Simulation summary

Crystal	Symmetry	Method	Remark	Excess enthalpy over a mechanical mixture of P2/c ZrTiO$_{4}$ and P2/c HfTiO$_{4}$ [meV/atom]
HfZrTi$_{2}$O$_{8}$ (hafnium zirconium titanium oxide)	P2, no. 3	PBEsol+U	doubtful: it includes the strain energy of another functional's geometry	-1.516